We ran r2SCAN on MoRu2 [P63/mmc] and found that its Mo 4d electron count per atom (filled states) is 5.1, its band center ε_4d − E_F of occupied Mo states is -2.46 eV, its Ru 4d electron count per atom (filled states) is 7.1 and its band center ε_4d − E_F of occupied Ru states is -3.46 eV.

We ran r2SCAN on C4H4CaO6 [C2/c] and found that its r2SCAN-calculated gap in the absence of spin-orbit effects is 5.01 eV.

When Ni2PdGa3 [P4/mmm] is calculated with r2SCAN, the DOS at the Fermi level is 0.39 per eV per atom.

We ran r2SCAN on Ti4Cu3Au [P4mm] and found that its worst-axis resistivity scaling figure of merit ρ_0 × λ is 20.6 ×10⁻¹⁶ Ω m².

When Cd2SnS4 [I-4] is calculated with r2SCAN+rVV10, the occupied S 3p band centre relative to the VBM is -1.96 eV.

When Au [R-3m] is calculated with r2SCAN, the Au–Au nearest-neighbor distance is 2.90 Å.

We ran r2SCAN on TiNiRhSn [I-4m2] and found that its Ti 3d electron count per atom (filled states) is 2.9, its band center ε_3d − E_F of occupied Ti states is -2.36 eV, its Ni 3d electron count per atom (filled states) is 8.9, its band center ε_3d − E_F of occupied Ni states is -2.34 eV, its Rh 4d electron count per atom (filled states) is 8.4 and its band center ε_4d − E_F of occupied Rh states is -3.18 eV.

When MnNiSi [P21/m] is calculated with r2SCAN, the mean Bader basin volume V_Bader of Mn is 10.8 Å³, the mean Bader basin volume V_Bader of Ni is 12.3 Å³ and the mean Bader basin volume V_Bader of Si is 13.1 Å³.

When C28H28Cl6Fe2N4O2S2 [P-1] is calculated with r2SCAN+rVV10 shifted to the HSE06 gap, the static index of refraction (electronic only) is 1.79, the electronic dielectric constant is 3.21, the index of refraction n for 589 nm light is 1.83, the birefringence in the long-wavelength limit is 0.082, the birefringence value (Δn) at λ = 589 nm is 0.100 and the Abbe value is 27.

We ran r2SCAN on Ta2VC2 [R-3m] and found that its volume per atom is 11.9 Å3/atom.

When Sr2Al7Sn [P-4m2] is calculated with r2SCAN, the average interband contribution to Im(ε) in the 800–2500 nm range is 22.

When Ti3InAl2 [P4/mmm] is calculated with r2SCAN, the mean Bader basin volume V_Bader of Ti is 13.4 Å³, the mean Bader basin volume V_Bader of In is 23.4 Å³ and the mean Bader basin volume V_Bader of Al is 19.2 Å³.